At the r2SCAN+U level, Tl₂FeRhO₆ [R3] shows a mean Bader basin volume (Tl) of 15.7 Å³, a mean Bader basin volume (Fe) of 7.6 Å³, a mean Bader basin volume (Rh) of 11.3 Å³ and a mean Bader basin volume (O) of 11.2 Å³.

At the r2SCAN+rVV10 level, C9H13N4NdO9 [P-1] shows a mean Bader basin volume (Nd) of 16.1 Å³, a mean Bader basin volume (C) of 8.2 Å³, a mean Bader basin volume (O) of 16.0 Å³, a mean Bader basin volume (N) of 12.7 Å³ and a mean Bader basin volume (H) of 2.7 Å³.

According to DFT (r2SCAN), Zr₅Ge₂Sb [I4/mcm] has a mean Bader basin volume (Zr) of 17.5 Å³, a mean Bader basin volume (Ge) of 23.1 Å³ and a mean Bader basin volume (Sb) of 31.1 Å³.

According to r2SCAN+rVV10, Ba2MnP2 [Ibam] has a mean Bader basin volume (Ba) of 28.9 Å³, a mean Bader basin volume (Mn) of 13.1 Å³ and a mean Bader basin volume (P) of 35.3 Å³.